Within rev-vdW-DF2, the reaction Al(N(CH3)2)3F* → Al(N(CH3)2)2F* + N(CH3)2* on Al/Rh-terminated RhAl(110) (remark: this method missed its lab check; DFT didn't follow the whole path) is found to have an intrinsic activation energy of the surface step, from the adsorbed reactant of 0.46 eV.
cyclo[CH₂CH₂CH₂CH₂CH₂CH₂CH₂CH]* → cyclo[CH₂CH₂CH₂CH₂CH₂CH₂CHCH]* + H* on Al/Ir-terminated IrAl(110) was studied in RPBE//rev-vdW-DF2, where its intrinsic activation energy of the surface step, from the adsorbed reactant equals 0.54 eV.
Within rev-vdW-DF2, the reaction CHNH2* → NH2* + CH* on Rh(111) (remark: this method missed its lab check) is found to have an intrinsic activation energy of the surface step, from the adsorbed reactant of 1.04 eV.
Within RPBE//rev-vdW-DF2, the reaction Ti(N(CH3)2)(NH2)* → Ti(N(CH3)2)* + NH2* on N/Ti-terminated TiN(100) (remark: the saddle has no imaginary mode on a rigid slab) is found to have an intrinsic activation energy of the surface step, from the adsorbed reactant of 2.08 eV.
the reaction cyclo[CH2CHCHCHCH2CHCHCH]* → cyclo[CH2CHCHCHCHCHCHCH]* + H* on Al-terminated θ-CuAl2(001) was studied in RPBE//rev-vdW-DF2, where its intrinsic activation energy of the surface step, from the adsorbed reactant equals 1.17 eV.
the reaction SiH3I* → SiH3* + I* on Cu(111) was studied in optB88-vdW//rev-vdW-DF2 (remark: the same calculation in rev-vdW-DF2 missed its lab check), where its intrinsic activation energy of the surface step, from the adsorbed reactant equals 0.03 eV and its ETS − E(gas-phase reactant) equals -0.49 eV.
Within r²SCAN+rVV10//rev-vdW-DF2, the dissociation of Ta(NH)Cl₄* into Ta(NH)Cl₃* and Cl* on N-terminated ε-TaN(10-11) (remark: the same calculation in rev-vdW-DF2 missed its lab check; a bond is so stretched that an adsorbate may be little more than its pieces; the path may not begin at the reactant's pose) is found to have an intrinsic activation energy of the surface step, from the adsorbed reactant of 0.06 eV.
cyclo[C(CH₂CH₃)(SiI₃)CHCHCHCH]* → cyclo[C(CH₂CH₃)(SiI₂)CHCHCHCH]* + I* on Ni-terminated δ-Ni₂Si(100) (axes b < a < c) was studied in optB88-vdW//rev-vdW-DF2 (remark: the same calculation in rev-vdW-DF2 missed its lab check), where its intrinsic activation energy of the surface step, from the adsorbed reactant equals 0.34 eV and its ETS − E(gas-phase reactant) equals -1.70 eV.